DFT results

NH₂/H-terminated Si(100)-(2×1) (one of each per dimer, all NH₂ on the same side of the dimer row), band of the wag of NH2 bonded to Si (mixed with the bend of SiH bonded to three Si; the higher in wavenumber of 2 such; one mode per cell) at the reacting site after the step N-H* + SiMe3(NMe2) → N-SiMe3* + HNMe2, simulation cell of 1.2 nm² by r²SCAN+rVV10 (remark: the product may have lower forms) → share of the named motion in the band 46 %